Computed values

- SiSeF8 (#1): r2SCAN+rVV10 theoretical energy band gap 5.83 eV
- Fe$_2$SeS$_2$ (P1): r2SCAN+rVV10 theoretical energy band gap 0.00 eV
- tetrairon nitride (Fe$_4$N) (Cmce): DFT (PBEsol) theoretical energy band gap 0.00 eV
- strontium peroxide (SrO$_2$) (Pa$\bar{3}$): hybrid DFT (HSE06) theoretical energy band gap 5.18 eV
- Co$_2$Sn$_2$Ge (P$\bar{6}$m2): DFT (r2SCAN) theoretical energy band gap 0.00 eV
- NaBaTaReO$_6$ (P4/nmm): hybrid DFT (HSE06) theoretical energy band gap 1.05 eV
- NdPd3H4 (#18): r2SCAN+rVV10 (remark: 4f levels left out) theoretical energy band gap 0.00 eV
- CdMn3Se4 (Pmma): hybrid DFT (HSE06) theoretical energy band gap 2.07 eV
- TiC$_8$ (P6/mmm): DFT (r2SCAN) theoretical energy band gap 0.00 eV
- SrIrAs (I41md): DFT (r2SCAN) theoretical energy band gap 0.00 eV
- RbKBa$_5$MgFe$_4$W$_2$O$_{19}$ (P6$_3$mc): hybrid DFT (HSE06) theoretical energy band gap 3.13 eV
- CsHgTeO3 (R-3m): hybrid DFT (HSE06) theoretical energy band gap 3.45 eV
- ScAl$_3$O$_6$ (P2$_1$/c): DFT (r2SCAN) theoretical energy band gap 5.19 eV
- NiZr2O5 (P-1): r2SCAN+U theoretical energy band gap 2.85 eV
- C12H8N4S2 (P21/c): HSE06+D3 theoretical energy band gap 1.01 eV
- C$_{28}$H$_{26}$O$_4$N$_8$S$_{14}$ (P$\bar{1}$): HSE06+D3 theoretical energy band gap 2.00 eV